gaseous Mo(iPrCp)2H, name: hydridobis(isopropylcyclopentadienyl)molybdenum by B2GP-PLYP-D3(BJ)//ωB97X-D3(BJ) (remark: not checked against measurements) → IP_vert 5.97 eV, vertical electron affinity 0.70 eV, AEA 0.94 eV, first VDE of the corresponding monoanion 0.98 eV
isolated system of one neutral lithium atom and one neutral gold atom, lowest-energy state found, zero impact parameter, as a function of c.m. collision energy by scalar-relativistic PBE0 (remark: not checked against measurements) → turning-point distance for a collision energy of 1000 eV 0.3583 angstrom, turning-point distance for a collision energy of 3000 eV 0.2239 angstrom
random fcc Ag<sub>0.75</sub>Au<sub>0.25</sub> alloy sheared on (111) by half of 1/6[11-2], local composition same as the bulk alloy (unsegregated) by r²SCAN (remark: rough) → increase in separation across the fault, along the fault normal 0.08 angstrom
gas-phase dissociative ionization e⁻ + MoCp(allyl)(CO)2 → Mo(allyl)(CO)2⁺ + Cp + 2 e⁻ by ωB97M-V//ωB97X-D3(BJ) (remark: not checked against measurements) → thermochemical threshold E<sub>th</sub>(0 K) 11.46 eV
adsorbed RuO<sub>4</sub> on clean RuO<sub>2</sub>(110), undissociated, 0.85 molecules/nm² by r²SCAN+rVV10 (remark: this method missed its lab check; the slab's magnetism is unchecked; the slab's magnetism is probably much exaggerated) → adsorbate binding energy E<sub>b</sub> (more negative = stronger binding) -2.77 eV
2×1-reconstructed Si(001) with all other surface sites terminated by H, reaction SnH3* + H* → SnH2* + H2(g) (elimination from an adsorbed fragment; the group's H leaves with the other site's H) at the two atoms of one dimer (Ge-SnH3 and Ge-H), computational cell spanning 2.36 nm^2 by r²SCAN+rVV10 → Δμ<sub>z</sub> per cell at the TS relative to the surface before reaction (z along the outward normal) 0.39 e Å, TS partial charge on the reacting Ge atom (Hirshfeld partitioning) -0.05 e, TS partial charge on the reacting Sn atom (Hirshfeld partitioning) 0.43 e
F_O defect in a-In-Ga-Zn-O with a cation ratio of In:Ga:Zn = 2:3:1, O site originally coordinated by two Ga at 1.95 and 2.12 Å and two In at 2.13 and 2.30 Å by DD-PBE0 (remark: a learned potential made the glass; not checked against measurements; one site in one model) → (-1/+1) thermodynamic transition level below the conduction band edge -0.07 eV
(-111) facet of monoclinic HfO<sub>2</sub> bearing 2.3 terminal and 2.3 bridging hydroxyl (OH) groups per square nanometer, (dimethylamino)trimethylsilane adsorbed, A = 1.31 nm², P = 10 Pa by transition-state theory on optB88-vdW//r²SCAN+rVV10 (remark: not checked against measurements) → log10 of the equilibrium fractional coverage by the intact molecule at 250 °C, ignoring reactions -5.2
reaction [Fe(H<sub>2</sub>O)<sub>6</sub>]³⁺ + Br⁻ ⇌ [FeBr(H<sub>2</sub>O)<sub>5</sub>]²⁺ + H<sub>2</sub>O in aqueous solution by ωB97M-V/SMD//B3LYP-D4 with 12 explicit outer waters (remark: this method missed its lab check; the method's mean absolute error on like measurements is 1.8 log units) → common logarithm of the equilibrium binding constant at 25 °C 0.0, standard molar Gibbs energy of reaction at 25 °C 0.2 kJ/mol
CH<sub>3</sub>CH(CH<sub>3</sub>)O-covered Al-terminated Al<sub>3</sub>Ti(110), periodic surface cell of 1.4 square nanometres by RPBE//rev-vdW-DF2 (remark: not checked against measurements; the surface itself rearranges; may be far too high, as forms that rebuild the surface were set aside) → average formation energy ΔE<sub>form</sub> per adsorbed species at 6.4 adsorbates/nm², with gaseous CH<sub>4</sub>, H<sub>2</sub>O and H<sub>2</sub> as references 3.12 eV
Cl-covered CoAl(110) surface with Al/Co termination (atomic Cl adlayer), periodic surface cell of 0.91 square nanometres by rev-vdW-DF2 (remark: at best metastable in rev-vdW-DF2) → surface work function at 13.2 adsorbates/nm² 6.27 eV, adsorbate Bader charge, averaged over the adlayer, at 13.2 adsorbates/nm² -0.63 e
an isolated pair of neutral H and He atoms, lowest electronic state found, relative to the separate atoms by scalar-relativistic MP2 (remark: not checked against measurements) → energy relative to the separated atoms at R = 0.25 Å 39.09 eV, energy relative to the separated atoms at R = 0.3 Å 26.77 eV, energy relative to the separated atoms at R = 0.35 Å 19.24 eV, energy relative to the separated atoms at R = 0.4 Å 14.46 eV, energy relative to the separated atoms at R = 0.45 Å 11.32 eV, energy relative to the separated atoms at R = 0.5 Å 9.147 eV